Simulation summary

Calculations on NiAs-type IrSn with LDA (VWN) yield an average DOS within approximately ±0.2 eV of the Fermi level of 0.406 states/eV per atom and a Fermi-surface average of vF of 7.509 10⁵ m/s.
With DFT-PBE, we obtain for bcc Nb an average DOS within approximately ±0.2 eV of the Fermi level of 1.471 states/eV per atom and a Fermi-surface average of vF of 5.760 10⁵ m/s.
Calculations on Cr3Fe3Ge2 (space group Amm2) with r²SCAN+rVV10 (remark: doubtful) yield an average DOS within approximately ±0.2 eV of the Fermi level of 0.620 states/eV per atom, a spin polarization ratio near the Fermi energy of 8.66 % and a largest on-site spin moment of 2.456 μB.
Calculations on Ti₃PtSi₄ (space group No. 6) (-4.5% [001] uniaxial strain) with DFT-PBEsol yield an average DOS within approximately ±0.2 eV of the Fermi level of 0.661 states/eV per atom, a strain-induced change in total energy of 9.528 meV atom⁻¹ and a uniaxial stress (+ tensile, − compressive) of -4.330 GPa.
Calculations on BaNi2P2 (space group I4/mmm) (-1% biaxial strain in the (001) plane) with DFT-PBEsol yield an average DOS within approximately ±0.2 eV of the Fermi level of 0.740 states/eV per atom, a strain-induced change in total energy of 1.459 meV atom⁻¹ and a mean biaxial stress (tension positive) of -1.061 GPa.
With DFT-PBE, we obtain for PbGe₃ (space group No. 160) an average DOS within approximately ±0.2 eV of the Fermi level of 0.160 states/eV per atom and a Fermi-surface average of vF of 6.126 10⁵ m/s.
Calculations on fcc Ca (space group No. 225) with PBE+SOC yield an average DOS within approximately ±0.2 eV of the Fermi level of 1.261 states/eV per atom and a Fermi-surface average of vF of 3.739 10⁵ m/s.
Calculations on YFe₂Si₂ (space group No. 139) with WC yield an average DOS within approximately ±0.2 eV of the Fermi level of 0.920 states/eV per atom.
Calculations on Fe2PtNi2 (space group R-3m) with DFT-PBEsol yield an average DOS within approximately ±0.2 eV of the Fermi level of 0.829 states/eV per atom, a spin polarization ratio near the Fermi energy of -55.97 % and a largest on-site spin moment of 2.694 μB.
Calculations on TaMoN₂ (space group No. 187) with SCAN yield an average DOS within approximately ±0.2 eV of the Fermi level of 0.443 states/eV per atom and a Fermi-surface average of vF of 4.833 10⁵ m/s.
Calculations on a two-dimensional crystal of VOBr (both in-plane lattice constants changed by +0.75%) with DFT-PBEsol yield an average DOS within approximately ±0.2 eV of the Fermi level of 0.790 states/eV per atom, a spin polarization ratio near the Fermi energy of 99.13 %, a largest on-site spin moment of 1.485 μB, a strain-induced change in total energy of 1.105 meV atom⁻¹ and a mean in-plane 2D stress (positive = tensile) of 1.201 N/m.
Calculations on CoAu₂Ag (space group No. 25) (+0.5% (001) biaxial strain) with DFT (LDA) yield an average DOS within approximately ±0.2 eV of the Fermi level of 1.169 states/eV per atom, a Fermi-surface average of vF of 2.543 10⁵ m/s, a spin polarization ratio near the Fermi energy of -72.81 % and a largest on-site spin moment of 1.766 μB.